Boltzmann equation in PET-MAD, on a structure that the potential relaxed and DFT didn't, with Cd's mass set to 200.6 predicts that CdInPS [#156] (temperature: 300, mass of: Cd, mass: 200.6) has an average lattice thermal conductivity at 300 K from the Boltzmann transport equation (machine-learned potential, mass of one element changed) of 13.31 W/(m K), a largest eigenvalue of the κ$_l$ tensor at 300 K (Peierls–Boltzmann equation, machine-learned force field, mass of one species rescaled) of 14.36 W/(m K), a smallest eigenvalue of κ$_{lat}$ (MLIP, phonon BTE, T = 300 K, one element's mass altered) of 11.23 W/(m K), a κ$_{lat}$ anisotropy (max/min) at 300 K from the phonon BTE using an ML potential, with mass substitution on one element of 1.28, an average isotopically pure lattice thermal conductivity at 300 K (BTE, machine-learning potential, atomic mass of one element changed) of 13.76 W/(m K) and a mean relative phonon linewidth at 300 K (BTE, machine-learning potential, one element's mass changed) of 0.71 %.